Computed values

We ran HSE on interstitial O atom in the vicinity of the a-HfO₂/a-InGa₃Zn₂O₈ interface (1.1 Å into amorphous InGa₃Zn₂O₈ from interface 1, bonded to 1 Hf + 1 O at charge +2 and to 1 Ga + 1 Hf + 1 In at charge -2) (remark: one site in one model; this method missed its lab check) and found that its Fermi contact coupling of 17O at the atom carrying the most spin, charge state -1 is -51.0 MHz.